DFT results

Within DFT (r2SCAN), GaAs (100) is found to have a surface energy γ of 0.97 J m-2. In the lab, GaAs (F-43m) shows a surface energy of 0.76 J/m² ((110) face, fracture surface energy). PbZr3C2 MAX phase was studied in DFT (r2SCAN), where its rigidity modulus equals 97 GPa and its tensile modulus equals 238 GPa. WO9S2 in P2_1/c, No. 14 was studied in r²SCAN+rVV10, where its particle elongation (Gibbs–Wulff construction) equals 1.39, its Wulff shape flatness equals 3.36, its fraction of the Wulff shape covered by the predominant {hkl} family equals 45 %, its area-averaged γ of the equilibrium crystal shape (ECS) equals 0.26 J m-2 and its formation energy E_f of 5 nm NPs equals -1.557 eV/atom. PtCo2 in I4/mmm, No. 139 was studied in DFT (r2SCAN), where its cell volume per atom equals 12.4 Å³ per atom. MgHg2CdS4 in I-42m was studied in r²SCAN+rVV10 (remark: no self-trapped carrier was found), where its self-trapping energy of the hole polaron equals 0.00 eV. Within DFT (r2SCAN), CaNi2Si in P63/mmc is found to have a calculated density of 4.61 g/cm^3, a ΔE vs. competing phases of -29 meV/atom, an E_coh of 4.55 eV/atom and a DOS at the Fermi level of 0.54 per eV per atom. Within DFT (r2SCAN), Ti6N5 in C2/m, No. 12 is found to have a ΔE_ads(OH) at the r²SCAN level of -1.31 eV, an adsorption energy E_ads of Cl at the r2SCAN level of -2.33 eV and an atomic chlorine adsorption energy minus OH adsorption energy from the r²SCAN meta-GGA of -1.015 eV. InLuO3 in P6_3cm, No. 185 was studied in hybrid DFT (HSE06), where its computed smallest valence-to-conduction band separation at the same k-point equals 3.56 eV. Within DFT (r2SCAN), Pt4Ni3 in I4/mmm, No. 139 is found to have a rigidity modulus of 100 GPa and a tensile modulus of 263 GPa. UCa5N5 in C2/m, No. 12 was studied in r²SCAN+rVV10, where its rigidity modulus equals 70 GPa and its tensile modulus equals 173 GPa. Within DFT (r2SCAN), PbMgO3 in R3c is found to have a computed band-gap energy of 1.34 eV. Within hybrid DFT (HSE06), cubic ZrSrO3 is found to have a computed band-gap energy of 4.88 eV.